Computed values

r2SCAN-D4//ωB97X-D3(BJ) predicts that the exchange reaction SiH₂I₂(g) + AlCl₃(g) → SiHClI₂(g) + AlHCl₂(g) (remark: not checked against measurements; the saddle lies below the separated products) has an activation enthalpy at 298 K (from separated reactants, singlet path) of 56.8 kJ/mol. r2SCAN-D4//ωB97X-D3(BJ) gives the exchange reaction TiF₄(g) + SiH₂Cl₂(g) → TiClF₃(g) + SiH₂ClF(g) (remark: not checked against measurements) an activation enthalpy at 298 K (from separated reactants, singlet path) of 55.7 kJ/mol. CCSD(T)//ωB97X-D3(BJ) gives the abstraction Ga(CH₃)₃(g) + CH₃(g) → Ga(CH₂)(CH₃)₂(g) + CH₄(g) (remark: the same calculation in ωB97M-V missed its lab check on activation energies; its basis overbinds saddles with such heavy atoms, so the barrier is probably too low) an activation enthalpy at 298 K (from separated reactants, doublet path) of 48.5 kJ/mol. r2SCAN-D4//ωB97X-D3(BJ) predicts that gas-phase SiH₂Cl₂ activation by W(CO)₅ through oxidative addition to yield WH(SiHCl₂)(CO)₅ (remark: the same calculation in ωB97M-V missed its lab check on activation energies) has an activation enthalpy at 298 K (from separated reactants, singlet path) of -23.4 kJ/mol. r2SCAN-D4//ωB97X-D3(BJ) gives the gas-phase reaction WCl5 + Si(OCH3)(OSiH3)3 → W(CH3O)Cl4 + SiCl(OSiH3)3 (second reactant: a molecular model of a methoxy group; surface modeled: silica) (remark: not checked against measurements; strong spin-orbit coupling is left out) an activation enthalpy at 298 K (from separated reactants, doublet path) of 22.2 kJ/mol. PW6B95-D3(BJ)//ωB97X-D3(BJ) predicts that gas-phase NH₃ activation by Pt(CH₃)₂(CO)₂ through oxidative addition to yield PtH(CH₃)₂(NH₂)(CO)₂ (remark: the same calculation in ωB97M-V missed its lab check on activation energies) has an activation enthalpy at 298 K (from separated reactants, singlet path) of 281.3 kJ/mol. r2SCAN-D4//PBE0-D3(BJ) predicts that the gas-phase reaction Pb(NMe2)2 → PbH(NMe2) + MeN=CH2 (remark: not checked against measurements) has an activation enthalpy at 298 K (one step) of 118.3 kJ/mol. ωB97M-V//ωB97X-D3(BJ) predicts that gas-phase SiH₄ activation by RhCl(CO) through oxidative addition to yield RhH(SiH₃)Cl(CO) (remark: this method missed its lab check on activation energies) has an activation enthalpy at 298 K (from separated reactants, triplet path) of 72.8 kJ/mol. r2SCAN-D4//PBE0-D3(BJ) predicts that the gas-phase reaction HfCp(NMe2)3 + H2O → HfCp(NMe2)2(OH) + HNMe2 (remark: not checked against measurements; the reactants first form a complex; the barrier from the reactants' complex may be much higher) has an activation enthalpy at 298 K (one step, from separated reactants) of -16.6 kJ/mol. ωB97M(2)//PBE0-D3(BJ) predicts that the gas-phase reaction CoCl2 + SiH4 → CoHCl + SiH3Cl (remark: not checked against measurements; the saddle lies below the separated products; oxidative addition wasn't searched) has an activation enthalpy at 298 K (one step, from separated reactants) of 77.3 kJ/mol. CCSD(T)//PBE0-D3(BJ) predicts that the gas-phase reaction Hf(OEt)4 + H2S → Hf(OEt)3(SH) + EtOH (remark: not checked against measurements; the saddle lies below the separated products; the barrier from the reactants' complex may be much higher) has an activation enthalpy at 298 K (one step, from separated reactants) of 12.9 kJ/mol. r2SCAN-D4//PBE0-D3(BJ) gives the gas-phase reaction GaMe2(StBu) → GaMe2(SH) + Me2C=CH2 (remark: not checked against measurements) an activation enthalpy at 298 K (one step) of 203.7 kJ/mol.